| formula | space group | method | density of electronic states at ε_F [per eV per atom] |
|---|---|---|---|
| La2LuS3 | P-3m1 | r2SCAN meta-GGA | 0.48 |
| Sc3Hf4NbN8 | R-3m, rhombohedral | r2SCAN meta-GGA | 0.25 |
| LaPdAl3 | I4mm, tetragonal | r2SCAN meta-GGA | 0.47 |
| Ba2Pt2GaSn3 | Cm | r2SCAN meta-GGA | 0.38 |